DFT results

Ru(0001) (clean surface), reaction [C6H6N]* + HfCp2Cl2 → Cl* + [C6H6N]Hf(C5H5)2Cl* (HfCp2Cl2 = dichlorobis(cyclopentadienyl)hafnium) at a full inhibitor layer of aniline (bound by aniline → C6H6N* + ½ H2; 1.9 per nm²), 1.57 nm² cell
functional: r²SCAN+rVV10
length of the reacting Hf–N bond in the transition-state structure: 2.38 angstrom
length of the reacting Hf–Cl bond in the transition-state structure: 2.81 angstrom
length of the reacting Cl–Ru bond in the transition-state structure: 2.47 angstrom

bare Cu(111), reaction Hf(NMe2)4 → Hf(NMe2)3* + NMe2* (Hf(NMe2)4 = tetrakis(dimethylamido)hafnium) at a full inhibitor layer of pivalic acid (bound by tBuCOOH → C5H9O2* + ½ H2; 3.4 per nm²), 1.48 nm² cell
functional: r²SCAN+rVV10
remark: an unconfirmed saddle; the inhibitors move aside, over an unknown barrier
length of the reacting Hf–N bond in the transition-state structure: 3.18 angstrom
length of the reacting N–Cu bond in the transition-state structure: 2.01 angstrom

W(110) (clean surface), reaction HfCp(NMe2)3 → Hf(C5H5)(NMe2)2* + NMe2* (HfCp(NMe2)3 = (cyclopentadienyl)tris(dimethylamido)hafnium) at a full inhibitor layer of butanethiol (bound by BuSH → C4H9* + S* + ½ H2; 2.7 per nm²), 1.48 nm² cell
functional: r²SCAN+rVV10
remark: an unconfirmed saddle; the inhibitors move aside, over an unknown barrier
length of the reacting Hf–N bond in the transition-state structure: 3.14 angstrom
length of the reacting N–W bond in the transition-state structure: 2.13 angstrom

amorphous Si₃N₄ film surface with NH₂ and NH site densities of 4.3 and 4.3 nm⁻², respectively, reaction N-H* + HfI4 → N-HfI3* + HI at a full inhibitor layer of acetic acid (bound by AcOH + NH2* → C2H3O2* + NH3; 4.3 per nm²), less one molecule per cell,, 1.16 nm² cell
functional: r²SCAN+rVV10
remark: one patch of a glass that a learned potential made; the slab has a lower form
length of the reacting Hf–N bond in the transition-state structure: 2.08 angstrom
length of the reacting N–H bond in the transition-state structure: 1.70 angstrom
length of the reacting Hf–I bond in the transition-state structure: 3.77 angstrom
length of the reacting H–I bond in the transition-state structure: 1.72 angstrom

amorphous HfO₂ with 6.7 OH/nm², reaction [C6H6N]* + Hf(MeCp)2Me(OMe) → Me* + [C6H6N]Hf(MeCp)2(OMe) (Hf(MeCp)2Me(OMe) = methoxo(methyl)bis(methylcyclopentadienyl)hafnium) at a full inhibitor layer of aniline (bound by aniline + OH* → C6H6N* + H2O; 4.2 per nm²), less one molecule per cell,, 1.19 nm² cell
functional: r²SCAN+rVV10
remark: one patch of a glass that a learned potential made
shorter forming-or-breaking Hf-N distance at the TS: 2.23 angstrom
longer forming-or-breaking Hf-N distance at the TS: 3.24 angstrom
shorter forming-or-breaking C-Hf distance at the TS: 2.46 angstrom
longer forming-or-breaking C-Hf distance at the TS: 2.71 angstrom

TiN (100), bare, reaction [C4H12NSi]* + Hf(NMe2)4 → NMe2* + [C4H12NSi]Hf(NMe2)3* (Hf(NMe2)4 = tetrakis(dimethylamido)hafnium) at a full inhibitor layer of bis(dimethylamino)dimethylsilane (bound by SiMe2(NMe2)2 → SiC4H12N* + C2H6N*; 1.1 per nm²), 1.78 nm² cell
functional: r²SCAN+rVV10
remark: an unconfirmed saddle; other bonds change too
shorter forming-or-breaking Hf-N distance at the TS: 2.38 angstrom
longer forming-or-breaking Hf-N distance at the TS: 2.79 angstrom
length of the reacting N–Ti bond in the transition-state structure: 2.57 angstrom

amorphous SiO2 with 4.1 OH per nm², reaction [C6H4N3]* + HfCl4 → Cl* + [C6H4N3]HfCl3 at a full inhibitor layer of benzotriazole (bound by benzotriazole + OH* → C6H4N3* + H2O; 2.1 per nm²), less one molecule per cell,, 1.45 nm² cell
functional: r²SCAN+rVV10
remark: an unconfirmed saddle; one patch of a glass that a learned potential made; the reference layer relaxed to a lower form; the slab has a lower form
length of the reacting Hf–N bond in the transition-state structure: 2.16 angstrom
length of the reacting Cl–Si bond in the transition-state structure: 2.12 angstrom
length of the reacting Hf–Cl bond in the transition-state structure: 4.32 angstrom
length of the reacting N–Si bond in the transition-state structure: 3.42 angstrom